MACE-MPA-0+D3(BJ) (machine-learned potential) gives PtHfSe4 (space group P2/m, monoclinic) a formation enthalpy of -0.78 eV per atom. RPBE gives Ti2YLaO6 (space group Fm-3m, cubic) a formation enthalpy of -2.87 eV per atom. PBE predicts that ordered Sc0.5Ga0.5N (space group P3m1, trigonal) has a formation enthalpy of -0.97 eV per atom. LDA gives CoIn2F4 (space group I4/mmm, tetragonal) (remark: doubtful: it includes the strain energy of another functional's geometry) a formation enthalpy of -1.67 eV per atom.